Calculated properties

## Li₆Ca₂Ir₆As₇ in P-6, #174
r2SCAN+rVV10 results
bulk modulus: 116 GPa